First-principles data

compound & space group & system & functional & remark & surface formation energy [J/m²] \\
\hline
(100) GaNO₂Zn₂ surface & Cmc2₁, #36 & - & r2SCAN & - & 0.95 \\
(001) CuSi₂Y surface & C2/m, #12 & - & r2SCAN & - & 1.09 \\
(010) lithium aluminum disulfide surface & Pna2₁, #33 & - & r2SCAN & - & 0.65 \\
(101̄1) Al₃CuNb₂ surface & R3̄m, #166 & - & r²SCAN+rVV10 & - & 2.36 \\
ErZnAl & P63/mmc & (11-24) surface & r2SCAN & - & 1.36 \\
Mn3Si2Se6 & P-31c & (0001) surface & r2SCAN & - & 0.34 \\
ZrCu4Ag & F-43m & (211) surface & r2SCAN & - & 1.85 \\
(210) Nb₁₁W₅ surface & Pm3̄m, #221 & - & r2SCAN & - & 2.83 \\
(111) GeHo₂MgO₆ surface & P2₁/c, #14 & - & r2SCAN & - & 1.49 \\
(101̄0) barium zincate surface & P3₁21, #152 & - & r2SCAN & - & 0.98 \\
(010) Al₉Nd₂Rh₃ surface & Cmcm, #63 & - & r2SCAN & - & 1.68 \\
(403̄) Mg₃N₄SnSr surface & Cm, #8 & - & r2SCAN & may be polar & 1.29 \\